crystal & symmetry & case & functional & remark & result \\
\hline
α-cristobalite SiO2(101) with 4.9 single silanols per nm² & - & C atom (in C8H8O2Ru; bonded to 2 H and 2 C; one of 2 alike) of the adsorbed product of the step Ru(chd)(CO)3 → Ru(chd)(CO)2* + CO (chd = 1,3-cyclohexadiene), coverage 0.61 per nm² & HSE06 ΔSCF on r2SCAN+rVV10 geometries & its lab check passed, but had no case like this; the product may have lower forms & C 1s core ionization energy (relative to the vacuum level of the surface with no adsorbate, calibrated using one experimental peak) 290.03 eV \\
Ta substituting for Al at the 180° domain wall on (10-10) in wurtzite AlN & - & zigzag inversion domain boundary (IDB*), charge state q = +2, one defect per 93 Å² of wall, planar wall motion & r2SCAN on r2SCAN+rVV10 geometries & not checked against measurements & Eb of the pristine domain wall (same wall area) 3.110 eV \\
bare m-WO3(001) surface & - & ordered monolayer of the carboxylic acid C3H6O2 (R-COOH → RCOO* + H*, R = ethyl, H* on a surface anion), 3.69 molecules/nm², 2 per cell & optB88-vdW on rev-vdW-DF2 geometries & this kind of calculation missed its lab check; such changes were mostly too negative; protons moved, so the layer isn't quite the equation's product & Φ_coated − Φ_uncoated (step in E_vac at zero band bending) -2.03 eV \\
bulk solid phase of LaCl3 & P63/m & etch reaction LaCl3(s) + HI(g) → LaCl2I(g) + HCl(g) & HSE06-D3(BJ)//r2SCAN+rVV10 & only r2SCAN+rVV10 has a lab check's verdict & overall energy of reaction per atom etched 3.64 eV \\
gas-phase ion-pair formation e⁻ + GeMe3(NMe2) → GeMe2(NMe2)⁺ + CH3⁻ + e⁻ & - & - & r2SCAN-D4//ωB97X-D3(BJ) & not checked against measurements & thermochemical reaction threshold ΔE(0 K) 8.88 eV \\
bare m-HfO2(-111) surface & - & ordered monolayer of the carboxylic acid C13H23F3O2 (R-COOH → RCOO* + H*, R = 12,12,12-trifluorododecyl, H* on a surface anion) & BEEF-vdW on rev-vdW-DF2 geometries & this kind of calculation missed its lab check & surface density that minimises the energy per molecule, of the two values 2.29 and 4.58 2.29 molecules/nm² \\
diamond cubic Si & - & substitutional Rh impurity (Rh_{Si}), charge +1, defect conc. 1E20 cm-3, w/o free-carrier scattering & r2SCAN + T-matrix and Boltzmann transport & this method missed its lab check on dopants that give free carriers & lattice thermal conductivity (LTC) at T = 200 K 108 W m⁻¹ K⁻¹; lattice thermal conductivity (LTC) at T = 400 K 60.5 W m⁻¹ K⁻¹; lattice thermal conductivity (LTC) at T = 600 K 43.0 W m⁻¹ K⁻¹ \\
Ti(OiPr)4 adsorbed on bare TiN(100) & - & undissociated, 0.56 molecules/nm² & r2SCAN+rVV10 & this method missed its lab check & adsorption energy E_ads (negative = exothermic) -4.38 eV \\